Within LDA, orthorhombic Hf<sub>2</sub>RePt (Cmmm) is found to have an average DOS within approximately ±0.4 eV of the Fermi level of 0.520 states/eV per atom.
Within PBEsol, rhombohedral BaMgSe<sub>2</sub>O<sub>8</sub> (R-3) is found to have a Hill-averaged shear modulus G<sub>H</sub> of 30.06 GPa, a Hill Young's modulus E<sub>H</sub> of 75.14 GPa, an elastic constant C<sub>11</sub> of 106.6 GPa, an elastic constant C<sub>12</sub> of 33.03 GPa, an elastic constant C<sub>13</sub> of 32.78 GPa and an elastic constant C<sub>33</sub> of 58.73 GPa.
Neutral boron at an interstitial site in orthorhombic Nb<sub>4</sub>Ir<sub>3</sub>Rh (Pmmm) (calculated in a cell of 32 atoms) was studied in LDA, where its average DOS within approximately ±0.4 eV of the Fermi level equals 0.749 states/eV per atom.
Within SCAN0, the neutral oxygen vacancy in monoclinic MoOCl<sub>3</sub> (C2) (calculated in a cell of 30 atoms) is found to have a calculated ε(lowest unoccupied) − ε(highest occupied) of 2.191 eV, a total spin magnetic moment of the cell of 8 μB and a largest local magnetic moment (spin contribution) of 2.023 μB.
orthorhombic Pd<sub>5</sub>AuInSb (Amm2) was studied in HSE06, where its calculated band gap equals 0.0 eV.
Within PBEsol, NiAuSn8Sb10 (Cmmm) is found to have a Debye temperature Θ<sub>D</sub> from the average sound velocity of 188.0 K.
Within rev-vdW-DF2, a neutral As interstitial in La8AsTe4S3 (R-3m) (32-atom cell) is found to have an average DOS within approximately ±0.4 eV of the Fermi level of 0.408 states/eV per atom.
Within HSEsol+SOC, the (110) surface of tetragonal Ba<sub>2</sub>LaAu (P4mm) (8.3 Å thin film) (remark: doubtful: it includes the strain energy of another functional's geometry) is found to have a specific surface energy of 0.5 J/m^2.